Within HSE06 on r²SCAN geometries, an O atom (bonded to 2 In and 1 Zn; 3.39 Å from the defect) at an O vacancy holding one H (charge +1; as H on metal; the missing O was bonded to 1 Ga and 3 Zn; nearest metals Ga at 1.9 Å, Zn at 2.1 Å, Zn at 2.7 Å, Zn at 3.3 Å and Zn at 3.4 Å) in low-density amorphous structure of InGaZnO4 at 5.53 grams per cubic centimetre (remark: such values missed their lab check; a learned potential made the glass) is found to have a quadrupole coupling C_Q of ¹⁷O of 4.72 MHz.